DFT results

oxygen interstitial close to the amorphous La₂O₃/amorphous SiO₂ interface, 3.2 Å deep in the a-La₂O₃ layer measured from interface 1, with bonds to 4 La and 1 O when charged +2, and to 4 La when charged -2
functional: TASK
remark: one site in one model; a metastable level in HSE06; includes a wider rearrangement of the stack; the defect moves or rebonds away from this site; not converged with the cell's size; its depth differs with its charge; the same calculation in HSE06 missed its lab check
0/-1 trap level above the valence band edge of amorphous La₂O₃: 1.22 eV
-1/-2 trap level above the valence band edge of amorphous La₂O₃: 0.27 eV